| compound | system | method | remark | binding energy against the free atom (positive if bound) [eV] |
|---|---|---|---|---|
| single Ta adatom on 1L-WSe2 | unreacted on the surface | r²SCAN+rVV10 | this method missed its lab check; rests on an intact structure that is metastable against reacting with the surface | 1.98 |
| single Ta adatom on the bare W termination of WC(0001) | unreacted on the surface | RPBE | the same calculation in r2SCAN+rVV10 missed its lab check | 5.84 |
| isolated Rh atom adsorbed on the clean α-Al2O3(0001) surface | unreacted on the surface | HSE06+D3(BJ)//r²SCAN+rVV10 | the same calculation in r2SCAN+rVV10 missed its lab check | 1.91 |
| single W adatom on 1L-WS2 | unreacted on the surface | rev-vdW-DF2 | the same calculation in r2SCAN+rVV10 missed its lab check | 1.63 |
| single W adatom on monolayer h-BN | unreacted on the surface | rev-vdW-DF2 | the same calculation in r2SCAN+rVV10 missed its lab check | 0.35 |
| individual Nb atom on an uncovered TiN(100) substrate | unreacted on the surface | DFT (PBEsol) | the same calculation in r2SCAN+rVV10 missed its lab check; the program warned about an electronic state | 3.98 |
| isolated Ir adatom on clean β-Mo2N(001) | unreacted on the surface | DFT (PBEsol) | the same calculation in r2SCAN+rVV10 missed its lab check; rests on an intact structure that is metastable against reacting with the surface | 7.21 |
| single Nb adatom on 1L-MoS2 | unreacted on the surface | r²SCAN+rVV10 | this method missed its lab check | 2.63 |
| isolated Ir atom on bare Si(100) with tilted surface dimers in p(2×2) order | surface reaction allowed | rev-vdW-DF2 | the same calculation in r2SCAN+rVV10 missed its lab check; an atom lies within the surface; it reacts with the surface, and a lower structure may well be missing | 6.48 |
| single Ir adatom on α-cristobalite SiO2(101) with 4.9 Si-H per nm² | surface reaction allowed | rev-vdW-DF2 | the same calculation in r2SCAN+rVV10 missed its lab check; may include a change of the surface itself; it reacts with the surface, and a lower structure may well be missing | 3.56 |
| single Rh adatom on Ru(0001), with a quarter layer of O in hcp hollows (2×2) | unreacted on the surface | DFT (PBEsol) | the same calculation in r2SCAN+rVV10 missed its lab check | 4.87 |
| a single Mo adatom on W(110), with half a layer of O in threefold hollows (2×1) | including any reaction with the surface | r²SCAN+rVV10 | this method missed its lab check; it reacts with the surface, and a lower structure may well be missing | 3.63 |